DFT results

| Compound | Space group | Functional | Result |
|---|---|---|---|
| SrPt2As2 | P4/nmm | r2SCAN | permittivity at 633 nm (ε1) -5.0; permittivity at 633 nm (ε2) 10 |
| C10H12Br7Mo3S8 | P-1, triclinic | r²SCAN+rVV10 | mean Bader basin volume (Mo) 13.7 Å³; mean Bader basin volume (C) 10.4 Å³; mean Bader basin volume (H) 6.8 Å³; mean Bader basin volume (S) 23.8 Å³; mean Bader basin volume (Br) 35.4 Å³ |
| Ti4InAlN2 | P-6m2, hexagonal | r2SCAN | elastic constant (C11) 311 GPa; elastic constant (C12) 71.2 GPa; elastic constant (C13) 98.5 GPa; elastic constant (C33) 285 GPa; elastic constant (C44) 118 GPa |
| NdScGe | I4/mmm, tetragonal | r2SCAN | interband ε2 (3 eV) 11; interband ε2 (5 eV) 10 |
| Sc3MgZr2 | P4/mmm, tetragonal | r2SCAN | plasma frequency 3.08 eV; rms Fermi velocity 2.77 ×10⁵ m/s; resistivity times mean free path 15.8 ×10⁻¹⁶ Ω m²; lowest plasma frequency 2.00 eV; highest plasma frequency 3.50 eV; resistivity times mean free path along best axis 12.6 ×10⁻¹⁶ Ω m² |
| EuPt2Si2 | I4/mmm, tetragonal | r2SCAN | electrons per atom (filled shells, Eu 5d) 1.9; band centre from the Fermi level (filled shells, Eu 5d) -3.69 eV; electrons per atom (filled shells, Eu 4f) 6.7; band centre from the Fermi level (filled shells, Eu 4f) -0.42 eV; electrons per atom (filled shells, Pt 5d) 9.0; band centre from the Fermi level (filled shells, Pt 5d) -4.21 eV |
| Ca4CuP3 | P6_3/mmc, hexagonal | r2SCAN | energy of formation -1.10 eV/atom |
| Ca4Zn3 | R-3m, rhombohedral | r2SCAN | mean Bader basin volume (Ca) 17.7 Å³; mean Bader basin volume (Zn) 41.1 Å³ |